DFT results

SnGeSSe3 (space group P3m1), neutral S-on-Sn antisite, 24-atom cell / PBE+D3(BJ) / mean outward displacement of first-shell atoms from the defect site -0.082 Å / maximum host-atom displacement 0.091 Å